Simulation summary

| compound | system | method | remark | A_iso(⁶⁷Zn) [MHz] | smallest-magnitude principal component of the zinc-67 hyperfine interaction [MHz] | intermediate-magnitude principal component of the zinc-67 hyperfine interaction [MHz] | ⁶⁷Zn hyperfine coupling Azz (largest-magnitude principal value) [MHz] |
|---|---|---|---|---|---|---|---|
| a-GaZnO (Ga:Zn = 1:5) | Zn atom (neighbours O at 1.89 and 1.97 Å; H at 1.58 Å; nearest metal Zn at 3.16 Å; 1.58 Å from the defect) at an O vacancy with one H 2.4 Å away (charge 0; as H on metal; the missing O was bonded to 1 Ga and 3 Zn; the metals nearest to the vacant site are Ga at 1.7 Å, Zn at 2.1 Å, Zn at 2.1 Å, Zn at 2.5 Å and Ga at 3.2 Å) | r2SCAN | not checked against measurements; a learned potential made the glass; the isotropic part lacks core polarization; this form is never the stable one in HSE06 | -11.2 | -4.8 | -13.7 | -15.1 |